Computed values

| Compound | Case | Theory | Sn–Si distance (center to ligand) [Å] | Si–Sn–Si angle [°] |
|---|---|---|---|---|
| gaseous Sn(SiH3)2⁻ | doublet, anion of: bis(silyl)tin | ωB97X-D3(BJ) | 2.582 | 85 |
| gaseous Sn(SiH3)2 | name: bis(silyl)tin | ωB97X-D3(BJ) | 2.589 | 84 |